When AlIrRuZr [F-43m] is calculated with RPA@r²SCAN, the formation enthalpy is -0.93 eV per atom.
We ran r2SCAN meta-GGA on Au3Ag [Pmm2] (at 1.5 GPa) and found that its cell volume per atom is 17.3 A^3/atom.
We ran GGA-PBEsol on CsFrAt2 [P4/mmm] and found that its static k value is 8.2.
When Cu3Pt [Pm-3m] (P = 3 GPa) is calculated with PET-OMAD-S (machine-learned potential), the frequency of the lowest Γ-point optical mode (negative values denote imaginary frequencies) is 137.6 1/cm.
When AlIn3Se6 [R3] (+1.5% equibiaxial strain in (0001), other strain components zero) is calculated with HSE06 hybrid DFT, the calculated electronic band gap is 0.27 eV.
When Ba2RbSbO [P4/mmm] is calculated with r2SCAN meta-GGA, the formation enthalpy is -1.67 eV per atom.
When Pb2RbCsSTe2 [Cm] is calculated with DFT-LDA, the m_h* (harmonic average over directions) is 1.075 mₑ.
We ran GGA-PBEsol on AuFePd2 [P4/mmm] and found that its cell volume per atom is 14.5 A^3/atom.